According to r2SCAN, ZrO2 (polar orthorhombic, No. 29) doped with La and Ta on 3.12% and 3.12% of the cation sites respectively (0 GPa, Zr30LaTaO64 quasirandom supercell, single configuration) (remark: not checked against measurements) has a calculated band gap (counting any defect levels) of 4.13 eV.